Calculated properties

baddeleyite (O₂Zr), Y incorporated on the Zr sublattice, 1/8 substitution by SevenNet-0 (machine-learned potential) -> ΔE_sub 1.84 eV
LaSO in Cmce, (110) surface, 13.4 Å film by HSE06+D3(BJ) -> EA 1.34 eV
Fe₆SSe₅ in Pm, No. 6, free-standing 2D crystal, 1L by LDA (remark: doubtful) -> WF 4.29 eV
Mo₂TaW in Fm-3m, No. 225, neutral Mo-on-Ta antisite defect, supercell of 32 atoms by r2SCAN+rVV10 -> density of electronic states g(E) within roughly 0.4 eV on either side of the Fermi level 0.449 states/eV per atom
AlGaP₂ in R3m, No. 160, S incorporated on the P sublattice (next to 3 Al and 1 Ga), -2.4% biaxial strain in the (0001) plane (cubic {111}), 1 in 16 substituted by PBEsol -> cell parameter a 3.765 Å, c lattice constant 38.31 Å, avg. dopant–NN distance (4 neighbors) 2.409 Å, ΔV/V (per-atom volumes) 0.141 %
As₄GaIn₃ in R3m, No. 160, Sn incorporated on the As sublattice (site 3 of 4), 1/16 substitution by PBE (remark: doubtful) -> net magnetic moment of the simulation cell (spin only) 0.496 μB, largest on-site spin moment 0.044 μB
GeSiSn in Pm, No. 6, neutral Sn vacancy (next to 2 Ge, 1 Si and 1 Sn), supercell of 24 atoms by r2SCAN -> computed HOMO-LUMO energy gap ΔEHL 0.000 eV
NiSi₄Ti(11-20) surface in R-3m, No. 166, film 7.3 angstroms in thickness by MACE-MPA-0 (machine-learned potential) -> surface energy γ 1.52 J/m2
AlCHfNb in P-3m1, No. 164 by PBE -> V/N 15.7 Å³/atom
NbS₄Sn in P2/m, No. 10, free-standing 2D crystal, 1L by rev-vdW-DF2 -> density of electronic states g(E) within roughly 0.2 eV on either side of the Fermi level 0.470 states/eV per atom
In3AlNP3 in Amm2, neutral In vacancy (next to 2 N and 2 P), 32-atom cell by HSE06 (remark: doubtful: the moment doesn't fit the electron count, so bands are partly filled on this k-mesh) -> computed HOMO-LUMO energy gap ΔEHL 0.000 eV, net magnetic moment of the simulation cell (spin only) 2 μB, largest on-site spin moment 0.685 μB
H₄K₂Pt(100) surface in I4/mmm, No. 139, film 11.4 angstroms in thickness by PET-OMat-S (machine-learned potential) -> surface energy γ 0.21 J/m2
MgNiO2 in R-3m, (11-20) surface, 4.5 Å film by PBEsol -> net magnetization 0.33 Bohr magnetons per atom
TaWMo, (100) film, about 8 Å thick (on the ordered crystal's own axes), with Nb for the outermost Mo by PBEsol -> mean NN distance 2.603 Å, vertical height h between the lowest and highest atoms 6.385 Å, dNN between a substituted site and the rest of the film 2.606 Å
HfS₈Ti₂Zr in P2/m, No. 10, neutral Hf-on-Ti antisite defect (site 1 of 2), supercell of 24 atoms by PBE+D3(BJ) -> average outward relaxation of the first-neighbor shell around the defect 0.075 Å, max. displacement of host atoms 0.078 Å
KRbS₃ in Cmc2₁, No. 36 by r2SCAN -> V/N 28.8 Å³/atom
CoNiSi(010) surface in Pnma, No. 62, film 5.5 angstroms in thickness by PBEsol -> computed band gap 0.00 eV
AgIn₂Na₃ in Fd-3m, No. 227, neutral In vacancy, 24-atom simulation cell, with respect to the elemental phases by SevenNet-l3i5 (machine-learned potential) -> E_f 0.72 eV
Ba₄Nb₂O₉ in P6₃/m, No. 176, Ti incorporated on the Nb sublattice, 1/4 substitution by PBEsol -> net magnetic moment of the simulation cell (spin only) 1 μB, largest on-site spin moment 0.160 μB
GeMn₃(0001) surface in P6₃/mmc, No. 194, film 8.2 angstroms in thickness by PBEsol -> density of electronic states g(E) within roughly 0.2 eV on either side of the Fermi level 1.488 states/eV per atom, spin polarisation near the Fermi level 30.93 %, largest on-site spin moment 2.089 μB
AuCu₄Y in F-43m, No. 216, neutral Y-on-Cu antisite defect, supercell of 24 atoms by PBE -> average outward relaxation of the first-neighbor shell around the defect 0.108 Å, max. displacement of host atoms 0.143 Å
MgO₂Zn(11-20) surface in P3m1, No. 156, film 9.9 angstroms in thickness by LDA -> EA 4.20 eV
RuRhAl2 in P4/mmm by PBE (remark: doubtful) -> density of electronic states g(E) within roughly 0.4 eV on either side of the Fermi level 0.393 states/eV per atom
InS in P6₃/mmc, No. 194, free-standing 2D crystal, 3-layer by optB86b-vdW -> VBM depth below vacuum 6.13 eV